Computed values

Boltzmann equation in r²SCAN gives Ba5Co2N4 (space group P4/ncc) (temperature: 300) a mean width of the phonons, as a share of their frequency, in r2SCAN at 300 K of 6.7 % and a share of the lattice thermal conductivity that is tunnelling between modes in r2SCAN at 300 K of 27 %. Boltzmann equation in r²SCAN predicts that Sr2Pb3Si3O11 (space group P-6) (temperature: 300) has a mean width of the phonons, as a share of their frequency, in r2SCAN at 300 K of 10.0 %. Boltzmann equation in r²SCAN gives RbMoBr4 (space group P21/c) (temperature: 300) a mean width of the phonons, as a share of their frequency, in r2SCAN at 300 K of 6.9 % and a share of the lattice thermal conductivity that is tunnelling between modes in r2SCAN at 300 K of 48 %. Boltzmann equation in r²SCAN gives BaSrB12O8N8 (space group C2) (temperature: 300) a mean width of the phonons, as a share of their frequency, in r2SCAN at 300 K of 2.1 % and a share of the lattice thermal conductivity that is tunnelling between modes at 300 K by the Boltzmann equation in r2SCAN of 8.15 %. Boltzmann equation in r²SCAN gives tetragonal Zn3P2 (temperature: 300) a mean width of the phonons, as a share of their frequency, in r2SCAN at 300 K of 10.4 %. Boltzmann equation in r²SCAN gives PrMoN3 (space group I41) (temperature: 300) a mean width of the phonons, as a share of their frequency, in r2SCAN at 300 K of 2.8 % and a share of the lattice thermal conductivity that is tunnelling between modes at 300 K by the Boltzmann equation in r2SCAN of 45.76 %. Boltzmann equation in r²SCAN gives PbBi2ThSi3O12 (space group P213) (temperature: 300) a mean width of the phonons, as a share of their frequency, in r2SCAN at 300 K of 9.0 %. Boltzmann equation in r²SCAN predicts that Ba4Si4C3 (space group P21) (temperature: 300) has a mean width of the phonons, as a share of their frequency, in r2SCAN at 300 K of 8.9 %. Boltzmann equation in r²SCAN gives NaCaLaZn3O6 (space group P212121) (temperature: 300) a mean width of the phonons, as a share of their frequency, in r2SCAN at 300 K of 8.0 %. Boltzmann equation in r²SCAN predicts that Ca11Fe2N10 (space group Cm) (temperature: 300) has a mean width of the phonons, as a share of their frequency, in r2SCAN at 300 K of 2.2 % and a share of the lattice thermal conductivity that is tunnelling between modes in r2SCAN at 300 K of 15 %. Boltzmann equation in r²SCAN predicts that TlIn(PO4)F (space group Pna21) (temperature: 300) has a mean width of the phonons, as a share of their frequency, in r2SCAN at 300 K of 5.8 % and a share of the lattice thermal conductivity that is tunnelling between modes in r2SCAN at 300 K of 74 %. Boltzmann equation in r²SCAN gives Cu6Mn2S5 (space group Cc) (temperature: 300) a mean width of the phonons, as a share of their frequency, in r2SCAN at 300 K of 5.9 % and a share of the lattice thermal conductivity that is tunnelling between modes in r2SCAN at 300 K of 29 %. Boltzmann equation in r²SCAN predicts that Cu10Mn3S8 (space group Cc) (temperature: 300) has a mean width of the phonons, as a share of their frequency, in r2SCAN at 300 K of 5.7 % and a share of the lattice thermal conductivity that is tunnelling between modes in r2SCAN at 300 K of 30 %. Boltzmann equation in r²SCAN gives Cs2Cr3Te4 (space group C2/c) (temperature: 300) a mean width of the phonons, as a share of their frequency, in r2SCAN at 300 K of 2.9 % and a share of the lattice thermal conductivity that is tunnelling between modes in r2SCAN at 300 K of 12 %. Boltzmann equation in r²SCAN gives Sr6La2Al4O15 (space group Cc) (temperature: 300) a mean width of the phonons, as a share of their frequency, in r2SCAN at 300 K of 5.0 % and a share of the lattice thermal conductivity that is tunnelling between modes in r2SCAN at 300 K of 63 %. Boltzmann equation in r²SCAN predicts that Nd3HgHf3SbO14 (space group P3121) (temperature: 300) has a mean width of the phonons, as a share of their frequency, in r2SCAN at 300 K of 3.6 % and a share of the lattice thermal conductivity that is tunnelling between modes at 300 K by the Boltzmann equation in r2SCAN of 36.00 %. Boltzmann equation in r²SCAN gives Ag2In2Mo9Se11 (space group C2/c) (temperature: 300) a mean width of the phonons, as a share of their frequency, in r2SCAN at 300 K of 12.6 %. Boltzmann equation in r²SCAN predicts that yttrium aluminium monoclinic (Y4Al2O9) (temperature: 300) has a mean width of the phonons, as a share of their frequency, in r2SCAN at 300 K of 3.1 % and a share of the lattice thermal conductivity that is tunnelling between modes in r2SCAN at 300 K of 32 %. Boltzmann equation in r²SCAN predicts that Li2Zn3Ge3O4N4 (space group P2221) (temperature: 300) has a mean width of the phonons, as a share of their frequency, in r2SCAN at 300 K of 0.7 % and a share of the lattice thermal conductivity that is tunnelling between modes at 300 K by the Boltzmann equation in r2SCAN of 1.62 %. Boltzmann equation in r²SCAN predicts that Cs2Mo3O10 (space group C2/c) (temperature: 300) has a mean width of the phonons, as a share of their frequency, in r2SCAN at 300 K of 29.5 %. Boltzmann equation in r²SCAN predicts that Sr4PbO5 (space group I4) (temperature: 300) has a mean width of the phonons, as a share of their frequency, in r2SCAN at 300 K of 8.6 %. Boltzmann equation in r²SCAN predicts that TlHf2V3O12 (space group R-3c) (temperature: 300) has a mean width of the phonons, as a share of their frequency, in r2SCAN at 300 K of 14.4 %. Boltzmann equation in r²SCAN gives RbAuAl2Te4 (space group C2/c) (temperature: 300) a mean width of the phonons, as a share of their frequency, in r2SCAN at 300 K of 4.6 % and a share of the lattice thermal conductivity that is tunnelling between modes in r2SCAN at 300 K of 54 %. Boltzmann equation in r²SCAN predicts that K4Ga3AlO8 (space group Pca21) (temperature: 300) has a mean width of the phonons, as a share of their frequency, in r2SCAN at 300 K of 10.5 %. Boltzmann equation in r²SCAN gives Ag7AsSe2S4 (space group P213) (temperature: 300) a mean width of the phonons, as a share of their frequency, in r2SCAN at 300 K of 24.0 %. Boltzmann equation in r²SCAN predicts that BaRuO4 (space group P21/c) (temperature: 300) has a mean width of the phonons, as a share of their frequency, in r2SCAN at 300 K of 10.4 %. Boltzmann equation in r²SCAN predicts that GdB3O6 (space group C2/c) (temperature: 300) has a mean width of the phonons, as a share of their frequency, in r2SCAN at 300 K of 2.4 % and a share of the lattice thermal conductivity that is tunnelling between modes at 300 K by the Boltzmann equation in r2SCAN of 12.02 %. Boltzmann equation in r²SCAN predicts that CuFeSeS (space group Pmm2) (temperature: 300) has a mean width of the phonons, as a share of their frequency, in r2SCAN at 300 K of 2.1 % and a share of the lattice thermal conductivity that is tunnelling between modes at 300 K by the Boltzmann equation in r2SCAN of 1.00 %.